Calculated properties

formula & space group & case & theory & result \\
\hline
SrPtO3 & Imma & -1% biaxial strain in the (100) plane & r2SCAN & V/N 12.4 A^3/atom \\
Cd₂MgSeTe₂ & P3m1 & - & r2SCAN & ΔEf -0.80 eV per atom \\